RbPuH2Br8 (space group No. 2) | r2SCAN+rVV10 shifted to the HSE06 gap | long-wavelength refractive index 2.08 | optical permittivity ε_opt 4.32 | n(589 nm) 2.20 | double refraction at long wavelengths 0.111 | birefringence Δn at 589 nm 0.429 | direct absorption onset at α = 1 μm⁻¹ 1.71 eV